r2SCAN+rVV10 gives an antiparallel bilayer of H-WTe2 on PtS2 midway between AbC AcA and AbC BaB stacking (sites lettered from the bottom, anions in capitals, strained to a common lattice) (remark: not checked against measurements) an energy relative to AbC AcA stacking of 30.76 meV per unit cell, an interlayer spacing between the facing atomic planes of 3.362 Å and an electrostatic potential step (vacuum above minus below) of 277.9 mV.